DFT results

According to r²SCAN, V2MnCo (#123) (remark: metallic, and in good metals electrons carry most of the heat) has a B/G of 1.73, a longitudinal elastic wave velocity (v_l) of 6.64 km/s, a v_t of 3.79 km/s, an average sound velocity of 4.21 km/s, a Debye temperature θ_D of 549 K and an amorphous limit of the lattice thermal conductivity of 1.5 W/m-K. At the r²SCAN level, FeIr2Pt (#10) shows a magnetic moment per atom of 0.00 μB per atom. At the r²SCAN+U+rVV10 level, FeF2·2H2O (#12) shows an average electron effective mass of 0.70 mₑ. According to r²SCAN, NiIrIn2 (#123) has an interband imaginary permittivity ε″ at 3 eV of 11 and an interband imaginary permittivity ε″ at 5 eV of 10. At the HSE06 level, CaPd3Ge2 (#12) shows a calculated VBM–CBM gap of 0.00 eV. At the r²SCAN level, ThMgIr2H6 (#166) shows a calculated VBM–CBM gap of 0.76 eV. According to r²SCAN, CrRh4ZnGa2 (P4/mmm) (remark: metallic, and in good metals electrons carry most of the heat) has a B/G of 2.34, a longitudinal elastic wave velocity (v_l) of 5.63 km/s, a v_t of 2.94 km/s, an average sound velocity of 3.28 km/s, a Debye temperature θ_D of 411 K and an amorphous limit of the lattice thermal conductivity of 1.1 W/m-K. At the r²SCAN level, Ti2Pt8Si (#71) shows a mean ε2 over 800–2500 nm (interband only, no Drude term) of 36. According to r²SCAN + SOC, BaLa2Sc2O7 (#136) has a SOC-corrected r2SCAN band gap of 4.22 eV. At the r²SCAN+rVV10 shifted to the HSE06 gap level, C7H7NO4 (#33) shows a direct absorption onset at α = 1 μm⁻¹ of 3.13 eV, a calculated E_onset − E_g of 0.02 eV, a direct absorption onset at α = 10 μm⁻¹ of 3.28 eV, an absorption coefficient at 589 nm from direct transitions of 0.00 per μm and an ideal solar conversion efficiency of a 0.5 micron thick PV cell without phonon-assisted absorption of 2.7 %. At the r²SCAN level, V3Ga4 (P4/nmm) shows a modulus of rigidity (G) of 85.4 GPa, a Young modulus of 205 GPa, a Poisson's ratio ν of 0.20, a ρ of 6.89 g/cm^3, a K of 114 GPa and a universal elastic anisotropy index of 0.33. According to r²SCAN, Sm2(SeO3)3 (#2) has an elastic stiffness constant C45 of 1.9 GPa, an elastic stiffness constant C46 of 0.2 GPa and an elastic stiffness constant C56 of -5.9 GPa. At the r²SCAN level, Mg6Ir2Cu (P-3m1) shows a wavelength of the reflectance dip of 500 nm and a R at the reflectance dip of 51 %. At the r²SCAN level, Nd2Sn2O7 (Fd-3m) shows an oxygen 2p occupation number per atom of 5.0 and a centroid of the occupied O 2p PDOS (E_VBM = 0) of -1.83 eV. At the r²SCAN+U shifted to the HSE06 gap level, cubic Rb2KCrF6 shows a refractive index n (λ → ∞) of 1.45, an ion-clamped dielectric constant of 2.12, a real part of the complex refractive index at 589 nm of 1.46, a constringence of 88, a direct absorption onset at α = 1 μm⁻¹ of 8.81 eV and a calculated E_onset − E_g of 2.78 eV. At the r²SCAN shifted to the HSE06 gap level, SrAg2O2 (I41/amd) shows a n(E ⊥ c) at 589 nm of 2.41 and a n (E ∥ c, λ = 589 nm) of 2.34.